First-principles data

formula & system & theory & remark & mean atomic charge of Si from Bader analysis [e] \\
\hline
Si/Ce co-doped tetragonal HfO2 (P42/nmc) with 6.25% Si and 6.25% Ce on the cation sites & relaxed lattice parameters and positions (zero stress), one Hf28Si2Ce2O64 SQS, no configurational averaging & r2SCAN+rVV10 & the tetragonal cell is distorted, and is tetragonal only on average & 3.31 \\